an O vacancy with added Cl near the interface of amorphous HfO2 on amorphous SiO2, 5.5 Å into the amorphous HfO2 from interface 1 by hybrid DFT (HSE06) (remark: one site in one model; a lower structure may be missing; not checked against measurements) -> passivation reaction energy referenced to Cl$_2$ molecules, with the Fermi level at mid-gap of amorphous HfO$_2$ (negative = exothermic) -1.80 eV, reaction energy of passivation by HCl with release of 1/2 H$_2$, Fermi level at midgap of amorphous HfO$_2$ (negative = exothermic) -0.82 eV